NiMnLa2O6 (#225) by PBE → formation energy -2.41 eV/atom
GeSc2Te4 (I-4m2) by PET-MAD-S 1.6 (machine-learned potential) → volume 29.5 Å³/atom
Sn2ZnCdO6 (#146), ε_biax = +1.5% in the (10-10) plane, all other strains zero by LDA (remark: doubtful) → hole mass (harmonic mean over directions) 2.546 m_e, energy relative to the unstrained cell 5.095 meV/atom
TiSiO4 (P2), -3% uniaxial strain along [001] by PBEsol (remark: without LO-TO splitting) → highest zone-center phonon frequency 1098 cm-1
Sn2SSe (Pmn21), +1.5% biaxial strain in the (010) plane by rev-vdW-DF2 → hole mass (harmonic mean over directions) 0.307 m_e, energy relative to the unstrained cell 2.735 meV/atom, mean in-plane stress, positive in tension 1.125 GPa
Ge4P2BrCl, sheet, uniaxial ΔL/L_0 = +1.5% along the in-plane direction orthogonal to a shortest lattice vector by LDA → calculated smallest direct gap 1.305 eV
AlInZn3O6 (#160), +2% axial strain along [0001] at fixed cross-section by PET-MAD-S 1.6 (machine-learned potential) → energy relative to the unstrained cell 3.933 meV/atom, uniaxial stress, positive in tension 5.438 GPa
In8Te2Se3S3 (#156) by LDA → formation energy -0.48 eV/atom
Ti2CaBaO6 (#44), ε_biax = +1% in the (001) plane by MACE-MPA-0+D3(BJ) (machine-learned potential) → energy relative to the unstrained cell 2.687 meV/atom, mean in-plane stress, positive in tension 3.454 GPa
AuCu3-type Sn3Y by LDA → volume 24.3 Å³/atom
NbCu3Se3S (#160) by PET-OMat-S (machine-learned potential) → formation energy -0.54 eV/atom
ordered Ge0.25Si0.75O2 (#10) by PBE+D3 (remark: doubtful: it includes the strain energy of another functional's geometry) → formation energy -2.37 eV/atom
Cu3Co2 (#166) by PBEsol → net magnetic moment 0.61 μB/atom
ordered GaSb0.5As0.5 (#156) by HSE03 → calculated band gap 0.00 eV; vs experimental value: GaSb0.5As0.5 (alloy, F-43m): band gap = 0.81 eV
Fe4Co (I4/mmm) by PBEsol → volume 11.0 Å³/atom
NbTa2VO8 (#44) by PBEsol → volume 11.3 Å³/atom
NbAlO4 (#60), ε_biax = -2.4% in the (001) plane by SevenNet-0 (machine-learned potential) → energy relative to the unstrained cell 13.75 meV/atom, mean in-plane stress, positive in tension -9.017 GPa
PbGeSiN4 (#6) by MACE-MPA-0 (machine-learned potential) → bulk modulus 94 GPa
beta-GaN, ε_biax = -1.2% in the (110) plane by GLLB-SC → calculated smallest direct gap 3.079 eV; vs experimental value: unstrained GaN (sphalerite, F-43m): band gap = 3.27 eV
ordered Sc0.5Ga0.5N (#123) by PET-OMAD-S (machine-learned potential) → bulk modulus 218 GPa
marcasite FeTe2 by PET-OMat-S (machine-learned potential) (remark: without LO-TO splitting) → highest zone-center phonon frequency 257 cm-1
GeSi2 (#164), ε_biax = +1% in the (0001) plane by r2SCAN → volume 21.4 Å³/atom
W2SnTaS8 (#25) by r2SCAN → density of states within about 0.4 eV of the Fermi level 0.199 states/eV per atom
Bi3Au (#123), at 4 GPa by PBEsol → change in volume -5.969 %